DFT results

GaAl₄YN₆ (#156)
functional: DFT-PBEsol
theoretical smallest direct gap: 2.534 eV

Al₃ScO₆ (#164)
functional: DFT (LDA)
theoretical smallest direct gap: 4.034 eV

antimony(III) telluride, two-dimensional (2D) nanosheet
functional: HSE06+D3(BJ)
theoretical smallest direct gap: 1.217 eV

3R-copper indium oxide, +1.5% (11-20) biaxial strain
functional: DFT-PBEsol
theoretical smallest direct gap: 0.569 eV

GeSi₃O₈ (#12)
functional: HSE03
theoretical smallest direct gap: 5.294 eV

AlGaSb₂ (#160), sheared by +2.25% between the [1-100] and [11-20] axes
functional: PBE0@PBE
theoretical smallest direct gap: 1.429 eV

Al2Se2ClBr (Pmm2), +2.4% biaxial strain in the (001) plane, other dimensions held
functional: PBE+D3(BJ)
theoretical smallest direct gap: 1.540 eV

aluminum antimonide (#216), uniaxial ε_[001] = +3%, ε⊥ = 0
functional: B3LYP
theoretical smallest direct gap: 2.596 eV
expt.: unstrained AlSb (F-43m): smallest direct gap 2.3 eV (300 K)

AlGaAsSb (#25)
functional: DFT (LDA)
remark: doubtful: the gap is so narrow that the bands may be crossed or inverted
theoretical smallest direct gap: 0.375 eV

GaIn₃TeSe₃ (#156), uniaxial ε_[11-20] = +2%, ε⊥ = 0
functional: PBE0
theoretical smallest direct gap: 1.481 eV

Bi2TeI (R-3m), -1.2% biaxial strain in the (0001) plane
functional: HSE06+D3(BJ)
remark: doubtful: the step to a band edge, which was taken from another method's bands, may not hold here
theoretical smallest direct gap: 0.290 eV

Zr3Ge3N8 (R3), +0.8% biaxial strain in the (0001) plane
functional: DFT-PBE
theoretical smallest direct gap: 1.237 eV